DFT results

r2SCAN on r2SCAN+rVV10 geometries gives an isolated slab with 8 metal-atom layers built from bulk ferroelectric Pca21 Hf0.5Zr0.5O2 in the (011) orientation (polar axis c, Hf and Zr in alternate planes, with 1 × (3 O replaced by 2 N) on each face per 37 Å² cell) (remark: not checked against measurements; includes the effect of the field from its faces' net charge) an excess energy per surface area (mean of both faces, relative to the crystal and free NH3 and H2O at 0 K) of 3.541 J/m² and an energy relative to the bulk monoclinic (P21/c) phase and free NH3 and H2O at 0 K of 1090.1 meV per cation.
one-shot HSE06 on r2SCAN+rVV10 orbitals and geometries gives an isolated slab with 5 metal-atom layers built from bulk ferroelectric Pca21 HfO2 in the (111) orientation (polar axis c, with 4 H2O taken up on each face per 45 Å² cell) (remark: not checked against measurements; includes the effect of the field from its faces' net charge) an excess energy per surface area (mean of both faces, relative to the crystal and free H2O at 0 K) of -0.087 J/m² and an energy relative to the bulk monoclinic (P21/c) phase and free H2O at 0 K of 47.5 meV per cation.